AM05 predicts that a neutral vacancy on the indium sublattice in In2AuLa3Mg3 [P31m] (27-atom cell, from the pure elements) (remark: doubtful: it includes the strain energy of another functional's geometry) has a ΔEf of 2.07 eV. PET-MAD-S 1.6 (machine-learned potential) predicts that neutral antisite gallium on the aluminum sublattice (site 1 of 2) in ordered In0.125Ga0.625Al0.25Sb [P1] (32-atom cell, from the pure elements) has a ΔEf of 0.06 eV. MS1 predicts that neutral antisite tin on the germanium sublattice (site 4 of 4) in ordered Sn0.125Si0.375Ge0.5 [Fmm2] (32-atom cell, from the pure elements) (remark: doubtful: it includes the strain energy of another functional's geometry) has a ΔEf of 0.54 eV. vdW-DF2 predicts that a neutral Pd interstitial in Rb2PdF2Cl2 [Cmmm] (28-atom cell, from the pure elements) (remark: doubtful: it includes the strain energy of another functional's geometry) has a ΔEf of 0.79 eV. PBEsol gives a neutral vacancy on the arsenic sublattice (site 5 of 6) in Al7As6Sb [R3m] (42-atom cell, from the pure elements) a ΔEf of 3.88 eV. PBEsol predicts that a neutral oxygen interstitial defect in ZnY3 [P4/mmm] (32-atom cell, Y-rich) has a ΔEf of -5.94 eV. PBEsol predicts that a neutral vacancy on the sulfur sublattice (site 3 of 4) in Cd3Mg3S4Te2 [Cm] (36-atom cell, from the pure elements) has a ΔEf of 2.78 eV. r2SCAN+rVV10 gives a neutral copper interstitial defect in Cr2MgTe4 [Fd-3m] (28-atom cell, from the pure elements) (remark: doubtful: it includes the strain energy of another functional's geometry) a ΔEf of 0.77 eV. HSE06+D3(BJ) predicts that a neutral vacancy on the selenium sublattice in Te2Se [R3m] (48-atom cell, Te-rich) (remark: doubtful: it includes the strain energy of another functional's geometry) has a ΔEf of 1.26 eV. HSE06 predicts that a neutral boron interstitial defect in In4Y3 [R-3] (28-atom cell, Y-rich) (remark: doubtful: it includes the strain energy of another functional's geometry) has a ΔEf of 1.26 eV. r2SCAN+SOC gives a neutral Ge vacancy in Ba3Zn4Ge2 [C2/m] (27-atom cell, from the pure elements) (remark: doubtful: it includes the strain energy of another functional's geometry) a ΔEf of 1.94 eV. HSE06 gives neutral antisite gallium on the aluminum sublattice (next to 4 Sb) in Al2Ga4AsSb5 [P1] (36-atom cell, from the pure elements) (remark: doubtful: it includes the strain energy of another functional's geometry) a ΔEf of 0.06 eV. PBEsol predicts that a neutral Pt vacancy (next to 4 Al, 4 Pd and 4 Ti) in Ti2MnPt2PdAl2 [P-4m2] (32-atom cell, from the pure elements) has a ΔEf of 2.36 eV. optPBE-vdW predicts that a neutral vacancy on the palladium sublattice in PdCs2H2 [I4/mmm] (25-atom cell, from the pure elements) (remark: doubtful: it includes the strain energy of another functional's geometry) has a ΔEf of 0.84 eV. MACE-MPA-0 (machine-learned potential) gives neutral antisite magnesium on the silver sublattice (site 5 of 5) in Ag7MgBa2 [P-4m2] (30-atom cell, from the pure elements) a ΔEf of 0.24 eV. r2SCAN+SOC predicts that a neutral Ga interstitial in Zr2GaN [P63/mmc] (32-atom cell, from the pure elements) (remark: doubtful) has a ΔEf of -0.12 eV. HSE06 gives a neutral vacancy on the hafnium sublattice in TiHf6N7 [R-3] (28-atom cell, from the pure elements) (remark: doubtful: it includes the strain energy of another functional's geometry) a ΔEf of 1.35 eV. PBEsol predicts that a neutral Ag vacancy (next to 9 Ag, 2 Ca and 1 Zn) in CaAg11Zn [P-1] (26-atom cell, from the pure elements) has a ΔEf of 0.95 eV. r2SCAN predicts that a neutral vacancy on the gallium sublattice (site 5 of 5) in AlGa5InSb7 [Cm] (42-atom cell, from the pure elements) (remark: doubtful) has a ΔEf of 2.52 eV. LDA gives a neutral W vacancy in TaWSe3Te [Imm2] (24-atom cell, from the pure elements) (remark: doubtful: it includes the strain energy of another functional's geometry) a ΔEf of 3.07 eV. PBEsol predicts that neutral antisite iron on the tantalum sublattice in Fe4MoTa [F-43m] (24-atom cell, from the pure elements) has a ΔEf of 1.02 eV. MACE-MPA-0 (machine-learned potential) predicts that neutral interstitial sodium in NpNaCO5 [Pmn21] (32-atom cell, from the pure elements) has a ΔEf of -1.63 eV. PBEsol predicts that a neutral oxygen interstitial defect in TiZr2NaF11 [C2/m] (30-atom cell, from the pure elements) has a ΔEf of -5.14 eV. r2SCAN predicts that neutral antisite sulfur on the molybdenum sublattice in Mo2TiWS8 [Imm2] (24-atom cell, from the pure elements) (remark: doubtful: it includes the strain energy of another functional's geometry) has a ΔEf of 6.25 eV.